Crystal & Space group & Method & Permittivity at 633 nm (ε1) & Permittivity at 633 nm (ε2) \\
\hline
NiEr₂As₂ & P6₃/mmc & r²SCAN & 7.8 & 8.6 \\